Calculated properties

| crystal | symmetry | case | functional | remark | result |
|---|---|---|---|---|---|
| rhombohedral LaAlO$_3$ | - | substitutional Gd impurity at the Al site (GdAl) | DD-RSH-CAM | this charge state isn't settled | nearest-neighbor Gd-O distance (charge state +2) 2.06 Å; off-center distance of the Gd dopant, charge state +2 0.13 Å |
| YAG (Y$_3$Al$_5$O$_{12}$) | Ia$\bar{3}$d, #230 | substitutional Gd impurity at the Al site (GdAl), on the 16a site with 6 O neighbours at a mean 1.92 Å | r2SCAN | this charge state isn't settled | nearest-neighbor Gd-O distance (charge state +1) 2.20 Å; off-center distance of the Gd dopant, charge state +1 0.08 Å |